{"compound": "V₅Au", "space_group": "Cmmm", "method": "optB88-vdW", "volume [Å³/atom]": 14}
{"compound": "ordered Hg₀.₇₅Zn₀.₂₅Se", "space_group": "R3m", "system": "+2% biaxial strain in the (11-20) plane", "method": "MACE-MPA-0 (machine-learned potential)", "volume [Å³/atom]": 30}